Simulation summary

formula & method & result \\
\hline
tetragonal Ni$_3$Ta & r2SCAN & r2SCAN product λ⟨ω²⟩ of EPC constant and mean square phonon frequency 79 meV²; logarithmic moment ω$_{log}$ of the Eliashberg spectral function at the r2SCAN level 19.8 meV; depairing critical current density in the clean limit 0.00 MA/cm² \\
L10 GaMn & r2SCAN & D$_{calc}$ 7.33 g/cm3; decomposition energy (negative if stable) -50 meV atom⁻¹; energy of cohesion 3.27 eV per atom; electronic DOS g(E$_F$) 0.33 per eV per atom \\